## trivalent silicon center (three Si-Si back bonds) plus added bromine near the (001) Si/HfO2 boundary, top interface HfO2/Si(001), no. 1, 0.6 Å on the Si side
HISS results
remark: one site in one model; the site was built around H, so may be tight; a lower structure may be missing; not checked against measurements
passivation reaction energy (negative if exothermic) exchanging atoms with Br2 molecules (Fermi level at mid-gap of Si): -1.17 eV
passivation reaction energy (negative if exothermic) from HBr, releasing 1/2 H2 (Fermi level at mid-gap of Si): -0.60 eV